{"formula": "(NO)(BF₃)(B₂F₇)", "sg": "#1", "xc": "r2SCAN+rVV10", "calculated bandgap energy [eV]": 3.45}
{"formula": "(101) SrMnBiH surface", "sg": "#129", "xc": "r2SCAN meta-GGA", "E_surf [J/m2]": 0.67}
{"formula": "CdZnI₄", "sg": "#110", "xc": "r2SCAN+rVV10", "V/N [Å3/atom]": 38.6}
{"formula": "CrZr₆I₁₂", "sg": "#148", "xc": "r2SCAN meta-GGA", "rigidity modulus [GPa]": 11, "Young's modulus of elasticity [GPa]": 26}
{"formula": "MgVSiO₄", "sg": "#74", "xc": "r2SCANh", "total magnetic moment per atom [Bohr magnetons per atom]": 0.00}
{"formula": "Pt₄PbGe₆P₆", "sg": "#148", "xc": "DFT (PBEsol)", "bulk elastic modulus [GPa]": 141}
{"formula": "Ag₂MgGeTe₄", "sg": "#121", "case": "temperature: 300", "xc": "derived from AMSET without the carriers' screening of phonons (r2SCAN's bands fitted to HSE06's, with spin-orbit coupling), and from the phonons' Boltzmann equation (r2SCAN+rVV10)", "ZT_max (p-type, T = 300 K, calculated κ_ph)": 0.25}
{"formula": "NbMo", "sg": "Pm-3m", "case": "(221) surface", "xc": "r2SCAN meta-GGA", "E_vac − E_F [eV]": 3.99}
{"formula": "Fe7TaO12", "sg": "P1", "xc": "r2SCAN meta-GGA", "mass density [g/cc]": 6.11, "E_compound − E_competing phases [meV per atom]": 32, "E_coh per atom [eV/atom]": 5.60}
{"formula": "(130) Pt₃Al₄Si₄ surface", "sg": "#72", "xc": "r2SCAN meta-GGA", "E_surf [J/m2]": 1.06}
{"formula": "defect chalcopyrite cadmium thioaluminate", "sg": "#82", "measured": "bulk modulus 44.6 GPa (defect chalcopyrite, second-order Birch-Murnaghan fit, high-pressure X-ray diffraction)", "xc": "r2SCAN meta-GGA", "bulk elastic modulus [GPa]": 44}
{"formula": "V₃PtN", "sg": "#221", "xc": "r2SCAN meta-GGA", "C*_ab": 3, "CIELAB L*": 81, "redness (a*)": 0.00, "CIELAB b*": 3, "minimum principal-axis plasma energy ħω_p,min [eV]": 2.10, "ratio of the two largest principal plasma energies (smaller/larger)": 0.94}
{"formula": "boron trioxide (B₂O₃)", "sg": "#60", "case": "temperature: 300, bands: hse06, carriers: electrons, doping: 19", "xc": "r2SCAN's bands fitted to HSE06's (with spin-orbit coupling)", "bandgap of the input band structure (HSE06 with SOC) [eV]": 10.58}
{"formula": "V₃Ru₅CuGe", "sg": "#8", "xc": "r2SCAN meta-GGA", "total magnetic moment per atom [Bohr magnetons per atom]": 0.00}
{"formula": "Ba₂WO₄", "sg": "#139", "xc": "r2SCAN meta-GGA", "ratio of the two largest principal plasma energies (smaller/larger)": 0.24, "solar absorptance of a flat surface [%]": 67, "daylight transmittance at a film thickness of 10 nm [%]": 87, "LSPR quality factor −ε′/ε″ (λ = 633 nm)": 0.00, "reflectivity at 633 nm [%]": 30, "mean interband contribution to Im ε between 800 and 2500 nm": 4.6}
{"formula": "Rb₂SnSiTe₄", "sg": "#14", "case": "temperature: 300", "xc": "Boltzmann equation in r2SCAN+rVV10", "average frequency-normalised phonon broadening at 300 K from r2SCAN including dispersion interactions [%]": 8.1}
{"formula": "Na2YScS4", "sg": "R-3m", "xc": "Meep, on r2SCAN with the gap of HSE06", "extinction ratio of the wire-grid polarizer at 193 nm [dB]": 45.1, "wire grid polariser transmission at 193 nm [%]": 28}
{"formula": "Ag₂InGaTe₂Se₂", "sg": "#1", "xc": "derived from AMSET without the carriers' screening of phonons (r2SCAN's bands fitted to HSE06's, with spin-orbit coupling), and from the phonons' Boltzmann equation (r2SCAN)", "maximum p-type thermoelectric figure of merit at 900 K (κ_L scaled from 300 K)": 1.66}
{"formula": "Cs₂Sr₂SbAsO₆", "sg": "#143", "xc": "r2SCAN meta-GGA", "bulk elastic modulus [GPa]": 33}
{"formula": "SrHfV₂WO₁₁", "sg": "#9", "xc": "DD-RSH-CAM with spin-orbit coupling", "offset of the lowest direct gap above the band gap calculated with DD-RSH-CAM [eV]": 0.00}
{"formula": "TaPt₃", "sg": "#59", "xc": "r2SCAN meta-GGA", "mass density [g/cc]": 20.40, "E_compound − E_competing phases [meV per atom]": -73, "E_coh per atom [eV/atom]": 7.01, "Fermi-level density of states [per eV per atom]": 0.50}
{"formula": "TiW₂Re", "sg": "#216", "xc": "r2SCAN meta-GGA", "V/N [Å3/atom]": 15.4}
{"formula": "Zn₂GaTaN₄", "sg": "#82", "case": "carriers: electrons", "xc": "a thermal average over PBEsol's bands (fitted to HSE06's, with spin-orbit coupling)", "n-type conductivity effective mass from HSE06 bands [m₀]": 0.583}
{"formula": "BaMgHgSb₂", "sg": "#62", "case": "temperature: 600, bands: hse06, carriers: holes, doping: 19", "xc": "perturbation theory (r2SCAN)", "ion-clamped dielectric constant passed to AMSET": 14.4}